{"formula": "alpha-quartz SiO2", "case": "nitrogen-on-oxygen substitution paired with the sodium interstitial (N_{O}–Na_{i}), charge +1, spin 1/2, about C1 symmetry, nucleus: N with 2 Si at 1.72 to 1.73 Å and 1 Na at 2.43 Å, part of the defect and with the most spin", "xc": "r²SCAN on HSE06 geometries", "remark": "in a test radical the isotropic part was over 25% off the all-electron value", "isotropic ¹⁴N hyperfine coupling a [MHz]": 49.2, "axial ¹⁴N hyperfine coupling b (A∥ = a + 2b) [MHz]": 39.8}
{"formula": "bare NiAl(110)", "case": "ordered monolayer of the amine C8H19N (R-NH2 → RNH2*, R = octyl), 4.33 molecules per nm², 1 per cell", "xc": "rev-vdW-DF2", "number of gauche bonds in the tails [per cell]": 0, "mean number of bonds to the surface [per molecule]": 1, "bond length from the molecule's N to the surface's Al [Å]": 2.13}
{"formula": "N1 Ti1", "sg": "Fm-3m", "case": "random substitution of titanium by tungsten, 2.9 defects per 100 lattice sites, i.e. 6% of the Ti sublattice", "xc": "LDA on PBEsol geometries", "density of states at the Fermi level [states/(eV atom)]": 0.40}
{"formula": "5-layer stack of H-MoTe2 in AbA CaC AbA BcB CaC stacking", "case": "registry given bottom first, anions in caps", "xc": "r²SCAN+rVV10", "lattice constant (fixed at the lone layer's) [Å]": 3.536}
{"formula": "Ta2O5 (amorphous, 4.7 surface OH per nm²)", "case": "O atom (in C9H21O3Ti; bonded to C and Ti; accepting an H bond from O; one of 3 alike) of the adsorbed product of the step O-H* + Ti(OiPr)4 → O-Ti(OiPr)3* + iPrOH, at a coverage of 0.79/nm²", "xc": "HSE06 ΔSCF on r²SCAN+rVV10 geometries", "remark": "its lab check passed, but had no case like this; one small patch, and a learned potential made the glass; the surface is metastable, as it has a lower form; the product may have lower forms", "core-level O 1s binding energy (from the vacuum level of the adsorbate-free surface, calibrated to one measured line) [eV]": 535.74, "core-level O 1s binding-energy shift (relative to the substrate's own line) [eV]": 0.43}
{"formula": "free-standing (100) slab of polar orthorhombic (Pca21) HfO2 with 6 cation layers", "case": "c-axis polarization, substitution of 2 F for one O on both sides of the slab (1 per side, cell area 25 Å²)", "xc": "one-shot HSE06 on r²SCAN+rVV10 orbitals and geometries", "remark": "not checked against measurements; the bare film is only metastable", "energy change from the bare film (per O replaced by 2 F, taking up HF and giving off H2O, negative if favorable) [eV]": -2.426, "change in ionisation energy from the bare film (from the bulk band edge, mean of both faces) [eV]": 0.25}
{"formula": "pristine W(110)", "case": "C atom (bonded to 3 H and Al, and to W of the surface; one of 3 alike) of intact adsorbed AlMe3, at a coverage of 0.88/nm²", "xc": "PBEsol ΔSCF on r²SCAN+rVV10 geometries", "remark": "not checked against measurements; at best metastable, as a reacted form is lower", "core-level C 1s binding-energy shift (relative to C bonded to 3 H and Al in gaseous AlMe3, after adding the adsorbate-free surface's work function) [eV]": -1.15}
{"formula": "bare, unpassivated amorphous Al2O3", "case": "surface Al atom (bonded to 5 O; 2.5 Å below the adsorbate-free surface's top heavy atom) beside reacted ZnEt2 (split into C2H5Zn (on O) and C2H5 (on Al)), at a coverage of 0.90/nm²", "xc": "HSE06 ΔSCF on r²SCAN+rVV10 geometries", "remark": "its lab check passed, but had no case like this; one small patch, and a learned potential made the glass; its calibration, in a metal, may not carry over; other products may be lower", "core-level Al 2p3/2 binding energy (from the vacuum level of the adsorbate-free surface, calibrated to one measured line) [eV]": 80.49}
{"formula": "bixbyite In2O3", "sg": "Ia-3", "case": "Zn on In's site next to Zn on In's site, charge -1, spin 1/2, on the In site with 6 O at a mean 2.18 Å and the In site with 6 O at a mean 2.19 Å, about C1 symmetry, nucleus: In with 6 O at 2.14 to 2.21 Å, 3.97 Å from the atom with the most spin", "xc": "PBEsol on HSE06 geometries", "remark": "this charge is never the stable one", "quadrupole coupling eQVzz/h of ¹¹⁵In [MHz]": 158, "net spin on the atom (in its Voronoi cell) [electrons]": 0.001}
{"formula": "amorphous In-Ga-O with In:Ga = 1:2", "case": "O atom (bonded to 1 In and 2 Ga; 2.60 Å from the defect) at an O vacancy holding one H (charge -1; as H on metal; the missing O was bonded to 1 In and 3 Ga; nearest metals Ga at 1.4 Å, Ga at 2.0 Å, Ga at 2.3 Å, In at 3.1 Å and Ga at 3.3 Å)", "xc": "HSE06 on r²SCAN geometries", "remark": "such values missed their lab check; a learned potential made the glass; metals trap two of the electrons, and in HSE06 such forms are almost never as stable as charge +1", "quadrupole coupling C_Q of ¹⁷O [MHz]": 4.54}
{"formula": "lone Na ad-atom on Rh(110)", "xc": "r²SCAN+rVV10", "remark": "this method missed its lab check on barriers; the slab's magnetism may be an artefact", "hopping diffusion barrier in the easiest direction [eV]": 0.087, "hopping diffusion barrier in the second easiest direction [eV]": 0.424}
{"formula": "(110)-oriented silicon in which every top surface atom carries one H atom", "case": "etch step (*Si)Si(OH)3 + H2O(g) + NH3(g) → *SiH + NH3(g) + Si(OH)4(g) (H2O breaking the last Si-Si back bond, with NH3 as the proton's relay; once the site has reacted with 2 H2O), cell area 1.25 nm²", "xc": "r²SCAN+rVV10", "remark": "may include the relief of strain in an etched pit", "change in the cell's outward dipole (after the step, with any gaseous product gone, from the surface before the step) [e Å]": -0.08}